First-principles data

scandium chromium oxide (ScCrO₃) (space group Pnma) / hybrid DFT (HSE06) / calculated Eg: 4.34 eV
sodium tungsten oxide (NaW₂O₆) (space group Fm3̄m) / DFT (r2SCAN) / volume: 12.5 Å^3/atom
MgFeC₂O₆ (space group R3̄) / r2SCAN+U (remark: the magnetic order is undecided) / magnetic moment: 0.00 Bohr magnetons per atom
N-melilite (Y₂Si₃O₃N₄) / DFT (r2SCAN) / volumetric mass density: 4.30 g/cm³ / decomposition energy ΔEd (compound minus competing phases): 26 meV/atom / cohesive energy per atom: 6.50 eV per atom
hafnium tin oxide (Hf₃SnO₈) (space group P1) / DFT (r2SCAN) (remark: without LO-TO splitting) / maximum zone-center phonon frequency (no LO-TO splitting): 770 cm^-1
barium lanthanum oxide (Ba₃La₄O₉) (space group R3), Sr at the La position / the study of a defect (r2SCAN, along one configuration coordinate) / full width at half-maximum (FWHM) of the defect-related PL band at 300 K: 0.61 eV / total Huang-Rhys (HR) factor of the defect centre: 26.8
intermetallic YZr₂Sn (space group P4/mmm) / DFT (r2SCAN) / volumetric mass density: 6.73 g/cm³ / decomposition energy ΔEd (compound minus competing phases): 215 meV/atom / cohesive energy per atom: 5.02 eV per atom / density of states at the Fermi level: 0.77 per eV per atom
intermetallic La₃Pd₃Al (space group Cmcm), neutral Pd vacancy, Pd-rich limit / DFT (r2SCAN) / E_form: 2.02 eV
gallium tantalum oxide (GaTa₃O₉) (space group Pmma) / HSE06 with spin-orbit coupling where it matters, at 300 K / HSE06 electron DOS mass: 1.30 m₀
copper iridium oxide (CuIr₂O₆) (space group P321) / DFT (r2SCAN) / volume: 10.1 Å^3/atom
MgSeO₄ (space group Cmcm) / DFT (r2SCAN) / volume: 12.1 Å^3/atom
strontium ruthenium oxide (Sr₂Ru₃O₈) (space group C2/m), (111) surface / DFT (r2SCAN) / r²SCAN adsorption energy of H: -0.90 eV / *CH₃ adsorption energy ΔE from r2SCAN: 0.30 eV / E_ads(H) − E_ads(CH₃) (r²SCAN): -1.19 eV